First-principles data

Q: What does GGA-PBEsol give for antifluorite K2Te?
A: The computed energy band gap is 2.16 eV.

Task: estimate the GW (G0W0@PBE) result for Al2 In1 P3 [I-4m2, No. 119].
Answer: computed energy band gap 2.23 eV